Simulation summary

r²SCAN gives wolframite-type scandium niobate in P2/c an electronic permittivity by r2SCAN of 4.98.
r²SCAN gives stannite Cu2HgSiTe4 in I-42m a net magnetic moment of 0.00 μB/atom.